PBEsol on HSE06 bands with spin–orbit coupling run on Al2BP2As [P3m1] finished: hole mobility perpendicular to the c axis at room temperature = 388.8 cm²/Vs, c-axis hole mobility at room temperature = 62.02 cm²/Vs, ⟨μh⟩ in the strained plane (300 K) = 388.8 cm²/Vs, μp normal to the strained plane at room temperature = 62.02 cm²/Vs
PBEsol on HSE06 bands with spin–orbit coupling run on MgZnS2 [P-4m2] (remark: doubtful) finished: hole mobility perpendicular to the c axis at room temperature = 19.81 cm²/Vs, c-axis hole mobility at room temperature = 18.40 cm²/Vs, ⟨μh⟩ in the strained plane (300 K) = 19.81 cm²/Vs, μp normal to the strained plane at room temperature = 18.40 cm²/Vs
PBEsol on HSE06 bands with spin–orbit coupling run on B4P2AsSb [P-4m2] (remark: doubtful) finished: hole mobility perpendicular to the c axis at room temperature = 4268 cm²/Vs, c-axis hole mobility at room temperature = 4469 cm²/Vs, μp (∥ stress, 300 K) = 4469 cm²/Vs, 300 K mobility of holes averaged over directions perpendicular to the stress = 4268 cm²/Vs
PBEsol on HSE06 bands with spin–orbit coupling run on Ga2SeS [R3m] finished: hole mobility perpendicular to the c axis at room temperature = 27.52 cm²/Vs, c-axis hole mobility at room temperature = 183.2 cm²/Vs, ⟨μh⟩ in the strained plane (300 K) = 27.52 cm²/Vs, μp normal to the strained plane at room temperature = 183.2 cm²/Vs
PBEsol on HSE06 bands with spin–orbit coupling run on Zn2GeSiN4 [I-4] finished: hole mobility perpendicular to the c axis at room temperature = 21.88 cm²/Vs, c-axis hole mobility at room temperature = 17.10 cm²/Vs, ⟨μh⟩ in the strained plane (300 K) = 21.88 cm²/Vs, μp normal to the strained plane at room temperature = 17.10 cm²/Vs
PBEsol on HSE06 bands with spin–orbit coupling run on SiP [R3m] finished: hole mobility perpendicular to the c axis at room temperature = 141.0 cm²/Vs, c-axis hole mobility at room temperature = 640.6 cm²/Vs, μp (∥ stress, 300 K) = 141.0 cm²/Vs, 300 K mobility of holes averaged over directions perpendicular to the stress = 390.8 cm²/Vs
PBEsol on HSE06 bands with spin–orbit coupling run on B2NP [P-4m2] (remark: doubtful) finished: hole mobility perpendicular to the c axis at room temperature = 487.3 cm²/Vs, c-axis hole mobility at room temperature = 463.8 cm²/Vs, μp (∥ stress, 300 K) = 463.8 cm²/Vs, 300 K mobility of holes averaged over directions perpendicular to the stress = 487.3 cm²/Vs
PBEsol on HSE06 bands with spin–orbit coupling run on Cd2SSe [R3m] (remark: doubtful) finished: hole mobility perpendicular to the c axis at room temperature = 69.61 cm²/Vs, c-axis hole mobility at room temperature = 17.83 cm²/Vs, ⟨μh⟩ in the strained plane (300 K) = 69.61 cm²/Vs, μp normal to the strained plane at room temperature = 17.83 cm²/Vs
PBEsol on HSE06 bands with spin–orbit coupling run on InGaP2 [P3m1] finished: hole mobility perpendicular to the c axis at room temperature = 208.4 cm²/Vs, c-axis hole mobility at room temperature = 111.2 cm²/Vs, μp (∥ stress, 300 K) = 208.4 cm²/Vs, 300 K mobility of holes averaged over directions perpendicular to the stress = 159.8 cm²/Vs [experiment: Ga0.5In0.5P (alloy, F-43m): hole mobility 40 cm²/(V s) (1e+18 carriers per cm³, 300 K, p-type, Zn-doped)]
PBEsol on HSE06 bands with spin–orbit coupling run on CuPt-ordered Ga2PAs finished: hole mobility perpendicular to the c axis at room temperature = 611.4 cm²/Vs, ⟨μh⟩ in the strained plane (300 K) = 611.4 cm²/Vs
PBEsol on HSE06 bands with spin–orbit coupling run on Al2BAs3 [P3m1] finished: hole mobility perpendicular to the c axis at room temperature = 601.3 cm²/Vs, c-axis hole mobility at room temperature = 147.0 cm²/Vs, ⟨μh⟩ in the strained plane (300 K) = 601.3 cm²/Vs, μp normal to the strained plane at room temperature = 147.0 cm²/Vs
PBEsol on HSE06 bands with spin–orbit coupling run on Ca2SSe [P4/mmm] finished: hole mobility perpendicular to the c axis at room temperature = 39.56 cm²/Vs, c-axis hole mobility at room temperature = 30.45 cm²/Vs, ⟨μh⟩ in the strained plane (300 K) = 39.56 cm²/Vs, μp normal to the strained plane at room temperature = 30.45 cm²/Vs
PBEsol on HSE06 bands with spin–orbit coupling run on Mg2ZnN2 [I4/mmm] finished: hole mobility perpendicular to the c axis at room temperature = 31.21 cm²/Vs, c-axis hole mobility at room temperature = 21.51 cm²/Vs, ⟨μh⟩ in the strained plane (300 K) = 26.36 cm²/Vs, μp normal to the strained plane at room temperature = 31.21 cm²/Vs
PBEsol on HSE06 bands with spin–orbit coupling run on wurtzite zinc monosulfide finished: hole mobility perpendicular to the c axis at room temperature = 41.38 cm²/Vs, c-axis hole mobility at room temperature = 28.41 cm²/Vs, μp (∥ stress, 300 K) = 41.38 cm²/Vs, 300 K mobility of holes averaged over directions perpendicular to the stress = 34.90 cm²/Vs [experiment: ZnS (phase not stated): hole mobility 10 cm²/(V s) (300 K, high-purity); ZnS (β, zincblende, F-43m): hole mobility 10 cm²/(V s)]
PBEsol on HSE06 bands with spin–orbit coupling run on tetragonal SiS2 [I-42d] finished: hole mobility perpendicular to the c axis at room temperature = 23.11 cm²/Vs, c-axis hole mobility at room temperature = 22.85 cm²/Vs, ⟨μh⟩ in the strained plane (300 K) = 22.98 cm²/Vs, μp normal to the strained plane at room temperature = 23.11 cm²/Vs